Calculated properties

bare (010) surface of NiSi (space group Pnma, b < a and b < c), Ni atom (bonded to 8 C) of intact adsorbed NiCp2, coverage 0.89 per nm² by PBEsol ΔSCF on r2SCAN+rVV10 geometries (remark: its lab check passed, but had no case like this; the thin slab distorts; the surface is metastable, as it has a lower form; partly dissociated, with a bond stretched by over 18%; a charge-transfer final state, so the main line may lie higher; less sure for a transition metal in a compound) → core-level Ni 2p3/2 binding-energy shift (relative to the substrate's own line) -0.46 eV